* a 4-layer stack of GaSe in AbbA CaaC AbbA BaaB stacking, sites lettered from the bottom, anions in capitals: HSE06 on r2SCAN+rVV10 geometries (remark: not checked against measurements) projected weight of the lowest-energy conduction band state on layer 1 from the bottom 19 %, projected weight of the lowest-energy conduction band state on layer 2 from the bottom 32 %, projected weight of the lowest-energy conduction band state on layer 3 from the bottom 31 %, projected weight of the lowest-energy conduction band state on layer 4 from the bottom 18 %
* 4L GaS (AbbA BccB CaaC BccB stacking), stacking order: bottom → top, anions: uppercase: HSE06 on r2SCAN+rVV10 geometries (remark: not checked against measurements) projected weight of the lowest-energy conduction band state on layer 1 from the bottom 16 %, projected weight of the lowest-energy conduction band state on layer 2 from the bottom 39 %, projected weight of the lowest-energy conduction band state on layer 3 from the bottom 40 %, projected weight of the lowest-energy conduction band state on layer 4 from the bottom 5 %